First-principles data

NaRhSi2O6 in C2/c, (110) surface by r²SCAN -> adsorption energy of intact CH₄ (r²SCAN) -0.35 eV
trigonal Sc₅Hg₄B₈ in P3̄m1, no. 164 by r²SCAN -> average volume per atom 14 Å^3/atom
rhombohedral LaThB₄C₂ in R3̄m, no. 166 by GGA-PBEsol -> magnetization M 0.0 μ_B/atom
tetragonal V₃O₄ in I4₁md, no. 109 by r2SCAN+U -> average volume per atom 11 Å^3/atom
NbTeI3 in P2/c by r2SCAN+rVV10 -> enthalpy of formation -0.6 eV per atom
triclinic AgAlGeS₄ in P1, no. 1 by HSE -> enthalpy of formation -0.7 eV per atom
NdZrSb in I4/mmm by r²SCAN -> theoretical density 7.32 g/cm3, energy relative to the most stable decomposition products 18 meV atom⁻¹, DOS at E_F 0.85 per eV per atom
triclinic Co₄(H₂PO₃)(H₃PO₂)(H₂PO₂)₂Cl₅·3H₂O in P1, no. 1 by r2SCAN+U+rVV10 -> maximum atomic magnetic moment μ_max 2.62 μ_B, net magnetization 0.00 T, energy by which FM order is favored over the best competing order -4 meV per magnetic atom